r2SCAN+rVV10 gives In15GaS16 (space group Pm) an E_form of -0.70 eV atom⁻¹.
rev-vdW-DF2 gives BOI (space group Pnma) an E_form of -1.33 eV atom⁻¹.
r²SCAN predicts that rhombohedral CuZnScO3 (space group R3m, No. 160) has an E_form of -2.27 eV atom⁻¹.
r2SCAN+rVV10 gives monoclinic SeS3 (space group P21, No. 4) an E_form of 0.05 eV atom⁻¹.
r2SCANh gives orthorhombic Be11NiSe12 (space group Fdd2, No. 43) an E_form of -0.41 eV atom⁻¹.
r2SCAN+rVV10 predicts that tetragonal CaSnAs (space group P4/nmm, No. 129) has an E_form of -0.88 eV atom⁻¹.
r²SCAN gives monoclinic LiZnAlS3 (space group P21, No. 4) an E_form of -1.30 eV atom⁻¹.
DFT-LDA predicts that Hf5In7Ga5Sn3 (space group F222) has an E_form of -0.27 eV atom⁻¹.
r²SCAN predicts that trigonal CsTh2TeSe2 (space group P-3m1, No. 164) has an E_form of -1.59 eV atom⁻¹.
r²SCAN gives cubic TcFeAl2 (space group Fm-3m, No. 225) an E_form of -0.28 eV atom⁻¹.
r²SCAN predicts that orthorhombic CdSnN2 (space group Pna21, No. 33) has an E_form of 0.11 eV atom⁻¹.
r2SCANh predicts that triclinic TlSb31O48 (space group P1, No. 1) has an E_form of -1.35 eV atom⁻¹.
r2SCAN+rVV10 gives rhombohedral BaThO3 (space group R-3, No. 148) an E_form of -3.61 eV atom⁻¹.
r²SCAN predicts that tetragonal MnBe2P2 (space group P42/nmc, No. 137) has an E_form of -0.39 eV atom⁻¹.
r²SCAN predicts that orthorhombic Rb2CuI3 (space group Pnma, No. 62) has an E_form of -1.21 eV atom⁻¹.
r2SCAN+rVV10 gives orthorhombic CuPSe2 (space group Pbcn, No. 60) an E_form of -0.20 eV atom⁻¹.